DFT results

- a single Zn adatom on Ta(110), unreacted with the surface: RPBE (remark: the same calculation in r2SCAN+rVV10 missed its lab check) adatom adsorption energy vs. free atom, sign chosen so that positive means bound 1.18 eV
- single Al adatom on α-cristobalite SiO2(101) with 2.4 OSiMe3 and 2.4 OH per nm², unreacted with the surface: r2SCAN+rVV10 (remark: this method missed its lab check; may include a change of the surface itself; an atom lies within the surface) adatom adsorption energy vs. free atom, sign chosen so that positive means bound 0.81 eV
- isolated Mn adatom on θ-TaN (0001) whose next N sites are all taken by NH, unreacted with the surface: RPBE (remark: the same calculation in r2SCAN+rVV10 missed its lab check; rests on an intact structure that is metastable against reacting with the surface; an idealized termination) adatom adsorption energy vs. free atom, sign chosen so that positive means bound 1.76 eV
- a single Ti adatom on bare C54-TiSi2(001), including any reaction with the surface: RPBE (remark: the same calculation in r2SCAN+rVV10 missed its lab check; may include a change of the surface itself; it reacts with the surface, and a lower structure may well be missing; the thin slab distorts; the surface is metastable, as it has a lower form) adatom adsorption energy vs. free atom, sign chosen so that positive means bound 6.59 eV
- single Mg adatom supported on a MoSe$_{2}$ monolayer sheet, unreacted with the surface: DFT (PBEsol) (remark: the same calculation in r2SCAN+rVV10 missed its lab check) adatom adsorption energy vs. free atom, sign chosen so that positive means bound 0.43 eV
- single ruthenium adatom on the clean (100) surface of silicon with a p(2×2) buckled-dimer reconstruction, including any reaction with the surface: rev-vdW-DF2 (remark: the same calculation in r2SCAN+rVV10 missed its lab check; an atom lies within the surface; it reacts with the surface, and a lower structure may well be missing) adatom adsorption energy vs. free atom, sign chosen so that positive means bound 7.70 eV
- a single Nb adatom on bare Ge(100), with buckled dimers (p(2×2)), unreacted with the surface: r2SCAN+rVV10 (remark: this method missed its lab check; may include a change of the surface itself) adatom adsorption energy vs. free atom, sign chosen so that positive means bound 5.71 eV
- a single Al adatom on TiN(111), with a full layer of F in the places of the next N, unreacted with the surface: RPBE (remark: the same calculation in r2SCAN+rVV10 missed its lab check; the intact adatom is only metastable; an idealized termination) adatom adsorption energy vs. free atom, sign chosen so that positive means bound 1.00 eV
- a single Bi adatom on monolayer MoTe2, unreacted with the surface: DFT (PBEsol) (remark: the same calculation in r2SCAN+rVV10 missed its lab check) adatom adsorption energy vs. free atom, sign chosen so that positive means bound 0.46 eV
- single Pd adatom on hydroxylated monoclinic HfO2(-111), with 2.3 terminal OH and 2.3 bridging OH per nm², unreacted with the surface: rev-vdW-DF2 (remark: the same calculation in r2SCAN+rVV10 missed its lab check) adatom adsorption energy vs. free atom, sign chosen so that positive means bound 2.37 eV
- a single Zn adatom on Ag(111), unreacted with the surface: r2SCAN+rVV10 (remark: this method missed its lab check) adatom adsorption energy vs. free atom, sign chosen so that positive means bound 1.08 eV
- a single Ni adatom on Pt(111), unreacted with the surface: r2SCAN+rVV10 (remark: this method missed its lab check; the program warned about an electronic state) adatom adsorption energy vs. free atom, sign chosen so that positive means bound 4.18 eV
- Rh_1 on clean InP(110), including any reaction with the surface: rev-vdW-DF2 (remark: the same calculation in r2SCAN+rVV10 missed its lab check; it reacts with the surface, and a lower structure may well be missing) adatom adsorption energy vs. free atom, sign chosen so that positive means bound 5.47 eV
- one iron atom adsorbed on a 1T-phase SnS$_{2}$ monolayer, including any reaction with the surface: DFT (PBEsol) (remark: the same calculation in r2SCAN+rVV10 missed its lab check; it reacts with the surface, and a lower structure may well be missing) adatom adsorption energy vs. free atom, sign chosen so that positive means bound 4.68 eV
- a single Mn adatom on Ru(0001), with a quarter layer of O in hcp hollows (2×2), unreacted with the surface: DFT (PBEsol) (remark: the same calculation in r2SCAN+rVV10 missed its lab check) adatom adsorption energy vs. free atom, sign chosen so that positive means bound 3.49 eV
- isolated Re atom on W(110) with a (2×1) O superstructure (1/2 ML, triply coordinated hollow sites), including any reaction with the surface: DFT (PBEsol) (remark: the same calculation in r2SCAN+rVV10 missed its lab check; it reacts with the surface, and a lower structure may well be missing) adatom adsorption energy vs. free atom, sign chosen so that positive means bound 5.71 eV